Computed values

| Compound | Case | Functional | Remark | Log10 of the prefactor of the reaction from the adsorbed state in s⁻¹ (250 °C) | Log10 of the rate constant of the reaction from the adsorbed state in s⁻¹ (250 °C) |
|---|---|---|---|---|---|
| clean TiN(100) surface | reaction [C6H5N]H* + MoO2(acac)2 → [C6H5N]MoO(OH)(acac)2* (MoO2(acac)2 = bis(acetylacetonato)dioxomolybdenum) at a full inhibitor layer of aniline (bound by aniline → C6H6N* + ½ H2; 4.5 per nm²), 1.78 nm² cell, gas at 10 Pa | transition-state theory on r2SCAN+rVV10 | not checked against measurements; from a constrained structure, not a true saddle; its electronic state is in doubt; with estimated vibrations | 9.0 | -34.6 |